First-principles data

formula; space group; case; functional; net spin on all the As atoms [electrons]; net spin on all the B atoms [electrons]; net spin on all the Ga atoms [electrons]
zinc-blende GaAs; F-43m; As on Ga's site next to B on Ga's site, charge +1, spin 1/2, about Cs symmetry; HSE06; 0.85; 0.03; 0.13